DFT results

With r2SCAN+rVV10 with HSE06 band edges, we obtain for Im-3m V(111) on P-3m1 SnS2(0001) (remark: this method failed a lab check: a barrier's change between two metals on one substrate) a Schottky barrier Φ_n of 0.550 eV and a Schottky barrier Φ_p of 1.73 eV. With r2SCAN+rVV10 with HSE06 band edges, we obtain for the NiSb2 (110) (Pnnm)/CaZrO3 (010) (Pnma) interface, fit 2 (remark: this method failed a lab check: a barrier's change between two metals on one substrate) a Schottky barrier Φ_n of 2.12 eV and a Schottky barrier Φ_p of 3.52 eV. Calculations on the MoN (10-10) (P63mc)/Ba2ZnN2 (001) (I4/mmm) interface with r2SCAN+rVV10 with HSE06 band edges (remark: this method failed a lab check: a barrier's change between two metals on one substrate) yield a Schottky barrier Φ_n of 0.122 eV and a Schottky barrier Φ_p of 1.06 eV. Calculations on Im-3m W(110) on Pnma BaCu2Se2(001) with r2SCAN+rVV10 with HSE06 band edges (remark: this method failed a lab check: a barrier's change between two metals on one substrate) yield a Schottky barrier Φ_n of 0.895 eV and a Schottky barrier Φ_p of 0.794 eV. With r2SCAN+rVV10 with HSE06 band edges, we obtain for the YSb (100) (Fm-3m)/Y3Al5O12 (100) (Ia-3d) interface (remark: this method failed a lab check: a barrier's change between two metals on one substrate) a Schottky barrier Φ_n of 1.79 eV and a Schottky barrier Φ_p of 4.46 eV. Calculations on a Hf3Si2/Si (001) stack with r2SCAN with HSE06 band edges yield a Schottky barrier Φ_n of 0.229 eV and a Schottky barrier Φ_p of 0.890 eV. With r2SCAN+rVV10 with HSE06 band edges, we obtain for the TiAl3 (112) (I4/mmm)/YNbO4 (010) (C2/c) interface, fit 2 (remark: this method failed a lab check: a barrier's change between two metals on one substrate) a Schottky barrier Φ_n of 0.433 eV and a Schottky barrier Φ_p of 4.75 eV. Calculations on the TaSe3 (001) (P21/m)/KLaTe2 (10-14) (R-3m) interface with r2SCAN+rVV10 with HSE06 band edges (remark: this method failed a lab check: a barrier's change between two metals on one substrate) yield a Schottky barrier Φ_n of 2.02 eV and a Schottky barrier Φ_p of -0.0624 eV. With r2SCAN+rVV10 with HSE06 band edges, we obtain for the YB2 (11-20) (P6/mmm)/AlF3 (11-20) (R-3c) interface, fit 4 (remark: this method failed a lab check: a barrier's change between two metals on one substrate) a Schottky barrier Φ_n of 2.27 eV and a Schottky barrier Φ_p of 8.48 eV. With r2SCAN+rVV10 with HSE06 band edges, we obtain for the Ag (110) (Fm-3m)/BaZrO3 (100) (Pm-3m) interface, fit 2 (remark: this method failed a lab check: a barrier's change between two metals on one substrate) a Schottky barrier Φ_n of 1.24 eV and a Schottky barrier Φ_p of 3.44 eV. Calculations on P42/mnm MoO2(100) on P2/c InTaO4(010) with r2SCAN+rVV10 with HSE06 band edges (remark: this method failed a lab check: a barrier's change between two metals on one substrate) yield a Schottky barrier Φ_n of 2.49 eV and a Schottky barrier Φ_p of 2.87 eV. With r2SCAN+rVV10 with HSE06 band edges, we obtain for P63/mmc Lu(10-11) on Fm-3m Rb2O(100), fit 4 (remark: this method failed a lab check: a barrier's change between two metals on one substrate) a Schottky barrier Φ_n of 2.10 eV and a Schottky barrier Φ_p of 0.646 eV. Calculations on Pm-3m CoGa(110) on Fm-3m K2O(110), fit 3 with r2SCAN+rVV10 with HSE06 band edges (remark: this method failed a lab check: a barrier's change between two metals on one substrate) yield a Schottky barrier Φ_n of 1.65 eV and a Schottky barrier Φ_p of 1.57 eV. With r2SCAN+rVV10 with HSE06 band edges, we obtain for the NdGa2 (0001) (P6/mmm)/HfZrO4 (001) (P21) [ferroelectric hafnia (100)] interface (remark: this method failed a lab check: a barrier's change between two metals on one substrate; 4f levels left out) a Schottky barrier Φ_n of 1.12 eV and a Schottky barrier Φ_p of 4.60 eV. Calculations on the Nb3Pt (110) (Pm-3n)/InSb (110) (F-43m) interface with r2SCAN+rVV10 with HSE06 band edges (remark: this method failed a lab check: a barrier's change between two metals on one substrate) yield a Schottky barrier Φ_n of -0.174 eV and a Schottky barrier Φ_p of 0.263 eV. With r2SCAN with HSE06 band edges, we obtain for an IrSi/InAlAs2 (001) stack (remark: this method failed a lab check: a barrier's change between two contacts on one III–V crystal; this method failed a lab check: a barrier's change between two nitrides or other such compounds on Si or Ge) a Schottky barrier Φ_n of 0.523 eV and a Schottky barrier Φ_p of 0.837 eV.